DFT results

compound & space group & case & functional & remark & highest optical phonon frequency at Γ [1/cm] \\
\hline
KBaP & F$\bar{4}$3m & - & PBEsol & without LO-TO splitting & 178 \\
In3AlP3Sb & R3m & - & r2SCAN & without LO-TO splitting & 350 \\
PtS & P4$_{2}$/m & -3% axial strain in the [110] direction & r2SCAN & without LO-TO splitting & 444 \\
NaYSeTe & R3m & - & PBEsol & without LO-TO splitting & 203 \\
ordered PbS$_{0.4}$Se$_{0.6}$ & I4/mmm & - & PET-MAD-S 1.6 (machine-learned potential) & without LO-TO splitting & 194 \\
Ca2SnGeS4 & P2/m & - & B3LYP & without LO-TO splitting & 262 \\
Sr$_{2}$IrH$_{5}$ & I4mm & - & HSE06 & without LO-TO splitting & 2000 \\
beta-MoGe$_{2}$ & - & +0.8% axial strain in the [001] direction & PBEsol & without LO-TO splitting & 262 \\